Calculated properties

clean (001) surface of monoclinic WO$_3$, ordered monolayer of the thiol C6H6S (R-SH → RS* + H*, R = phenyl, H* on a surface anion); r2SCAN+rVV10 on rev-vdW-DF2 geometries (remark: this kind of calculation missed its lab check; at one density or more, protons moved, so the layer isn't quite the equation's product); packing density with the lower energy per molecule (1.84 vs. 3.69) 3.69 molecules/nm²
clean ($\bar{1}$11) surface of monoclinic HfO$_2$, ordered monolayer of the sulfonic acid C8H18O3S (R-SO3H → RSO3* + H*, R = octyl, H* on a surface anion); rev-vdW-DF2 (remark: this kind of calculation missed its lab check); packing density with the lower energy per molecule (2.29 vs. 4.58) 2.29 molecules/nm²
bare (111) surface of Cu$_2$O, ordered monolayer of the sulfonic acid C8H18O3S (R-SO3H → RSO3* + H*, R = octyl, H* on a surface anion); BEEF-vdW on rev-vdW-DF2 geometries (remark: this kind of calculation missed its lab check; a non-stoichiometric surface may be more stable; at one density or more, not every molecule is bonded to the surface; at one density or more, protons moved, so the layer isn't quite the equation's product; at one density or more, includes a rearrangement of the surface); packing density with the lower energy per molecule (3.23 vs. 4.84) 3.23 molecules/nm²
pristine (111) facet of Cu, ordered monolayer of the thiol C12H10S (R-SH → RS* + ½ H2, R = biphenyl-4-yl); optB88-vdW on rev-vdW-DF2 geometries (remark: this kind of calculation missed its lab check; without the metal adatoms that real thiolates bind); grafting density giving the lowest per-molecule energy (of 3.64, 4.55 and 5.21) 3.64 molecules/nm²
pristine (110) facet of W, ordered monolayer of the phosphonic acid C4H11O3P (R-PO(OH)2 → RPO3* + H2, R = butyl); optB88-vdW on rev-vdW-DF2 geometries (remark: this kind of calculation missed its lab check); grafting density giving the lowest per-molecule energy (of 3.54, 4.04 and 4.72) 4.72 molecules/nm²
bare α-Al2O3(0001), ordered monolayer of the thiol C12H26S (R-SH → RS* + H*, R = dodecyl, H* on a surface anion); optB88-vdW on rev-vdW-DF2 geometries (remark: this kind of calculation missed its lab check); grafting density giving the lowest per-molecule energy (of 2.56, 3.41 and 5.11) 3.41 molecules/nm²
pristine (0001) facet of Ru, ordered monolayer of the carboxylic acid C11H5F17O2 (R-COOH → RCOO* + ½ H2, R = 1H,1H,2H,2H-perfluorodecyl); BEEF-vdW on rev-vdW-DF2 geometries (remark: this kind of calculation missed its lab check); grafting density giving the lowest per-molecule energy (of 2.27, 2.65 and 3.17) 2.65 molecules/nm²
bare (100) surface of TiN, ordered monolayer of the phosphonic acid C12H11O3P (R-PO(OH)2 → RPO3H* + ½ H2, R = biphenyl-4-yl); r2SCAN+rVV10 on rev-vdW-DF2 geometries (remark: this kind of calculation missed its lab check); grafting density giving the lowest per-molecule energy (of 3.2, 3.74 and 4.48) 3.74 molecules/nm²